cubic CrMnO6Sr2 (#225) by r²SCAN+U => real relative permittivity (n² − k²) at 633 nm 8.4, imaginary part of the dielectric function at 633 nm 2.8
tetragonal CuGaPd2 (#139) by r²SCAN => imaginary part of the interband dielectric function at 3 eV 8.8, imaginary part of the interband dielectric function at 5 eV 5.5
monoclinic F2OSn2 (#11) by r²SCAN+rVV10 => electron mass parallel to the b-axis 0.52 m0, electron effective mass m* parallel to the reciprocal axis a* 0.62 m0, electron effective mass along the c axis 1.4 m0
monoclinic AlMgSr (#12) by r²SCAN => average volume per atom 29 Å^3/atom
Zr3PdPt2ZnGa2 (Amm2) by r²SCAN => Fermi-level DOS including spin-orbit effects 0.30 per eV per atom
cubic PtRhSi (#216) by r²SCAN => calculated SOC-corrected band gap 0.00 eV
tetragonal KOPaS2 (#123) by r²SCAN + spin-orbit coupling => magnitude of the valence-band spin splitting 0.00 meV, α (VB spin splitting) 0.00 eV Å, conduction-band spin splitting 0.00 meV, conduction-band spin-splitting coefficient α 0.00 eV Å
Nb8Mn (I4/mmm) by r²SCAN (remark: metallic, and in good metals electrons carry most of the heat) => bulk/shear modulus ratio 4.07, longitudinal acoustic velocity 4.88 km/s, shear wave velocity 2.10 km/s, mean acoustic wave velocity 2.37 km/s, Debye temp. 272 K, κ_min 0.75 W/m-K
orthorhombic Cr2IrRh (#25) by r²SCAN => Fermi-level DOS including spin-orbit effects 0.70 per eV per atom, spin-orbit-corrected cohesive energy E_coh 4.86 eV per atom
monoclinic AuInPd6 (#12) by r²SCAN => electron occupation of the 5p subshell per indium atom 1.9, centroid of the occupied In 5p PDOS (EF = 0) -3.61 eV
trigonal AlF6NaV (#163) by r²SCAN+U => mean local plus induced spin moment per V atom 3 μ_B
orthorhombic BNb (#62) by r²SCAN => imaginary part of the interband dielectric function at 3 eV 16, imaginary part of the interband dielectric function at 5 eV 13
tetragonal BiIrNSr2 (#123) by r²SCAN+rVV10 => real relative permittivity (n² − k²) at 633 nm -1.6, imaginary part of the dielectric function at 633 nm 6.1
monoclinic Cu3K3Nb2Se8 (#15) by r²SCAN+rVV10 => principal EFG component Vzz at the Nb site -3.39 ×10²¹ V/m², η of the EFG at Nb 0.97, size of the Nb NMR quadrupolar coupling CQ 26.2 MHz, highest nuclear quadrupole resonance frequency of niobium 4.02 MHz
tetragonal SSb4Y5 (#87) by r²SCAN+rVV10 => average Bader volume per Y atom 16.6 Å3, average Bader volume per Sb atom 41.1 Å3, average Bader volume per S atom 31.3 Å3
rhombohedral Ce3K3Se8Th (#166) by r²SCAN+rVV10 shifted to the HSE06 gap => static refractive index n(0) 2.07, ε∞ 4.28, index of refraction at 589 nm 2.14, static electronic birefringence 0.138, birefringence Δn at 589 nm 0.161, Abbe's number 22